DFT results

Within rev-vdW-DF2, a sheet of VSnS2Se2 in P2/m (thickness 1 layer) is found to have a work function of 5.78 eV.